First-principles data

[r²SCAN+U shifted to the HSE06 gap] Fr3WF8 [I-42m]: long-wavelength refractive index = 1.64, electronic dielectric constant = 2.68, n(589 nm) = 1.66, Δn(λ → ∞) = 0.016, Δn(589 nm) = 0.017, Abbe number = 56
[r2SCAN] Sc3CuSn3 [No. 12]: volume per atom = 21.8 Å^3/atom